## LiCrSe2 [R-3m]
r²SCAN+rVV10 results
E_f: -1.10 eV/atom

## TaNb2Se6H3 [Cm]
r²SCAN+rVV10 results
remark: doubtful: it includes the strain energy of another functional's geometry
E_f: -0.84 eV/atom

## Ba2IrNiZn6 [R-3m, no. 166]
PET-OMat-S (machine-learned potential) results
E_f: -0.29 eV/atom

## Cs3K2AgSb2 [R-3m]
GGA-PBEsol results
E_f: -0.42 eV/atom

## Mg8RuRh3Ir2Au2 [Pm]
PET-OMAD-S (machine-learned potential) results
E_f: -0.34 eV/atom

## MoNi8 [I4/mmm, no. 139]
HSE06 results
remark: doubtful: it includes the strain energy of another functional's geometry
E_f: 0.17 eV/atom

## TiPtS3Te [P3m1, no. 156]
r²SCAN+rVV10 results
remark: doubtful: it includes the strain energy of another functional's geometry
E_f: -0.92 eV/atom

## φ-Mn3Al10
r²SCAN results
remark: doubtful
E_f: -0.22 eV/atom

## BaRuO4 [I41/a, no. 88]
r²SCAN results
remark: not the ground state
E_f: -1.85 eV/atom

## Hf2ZrS4Te2 [C2/m, no. 12]
rVV10 results
E_f: -1.37 eV/atom

## Al4ZrTi2O12 [R-3, no. 148]
GGA-PBEsol results
E_f: -3.10 eV/atom

## Cr2GaN [R3m]
GGA-PBEsol results
E_f: -0.39 eV/atom

## YPdAuAg [I-4m2, no. 119]
GGA-PBEsol results
E_f: -0.62 eV/atom

## VHf2Se6 [P-31m, no. 162]
rVV10 results
E_f: -1.02 eV/atom

## Rb2TeBr6 [I4/m]
r²SCAN results
E_f: -1.32 eV/atom

## Ni2Se3 [R-3, no. 148]
GGA-PBEsol results
E_f: -0.33 eV/atom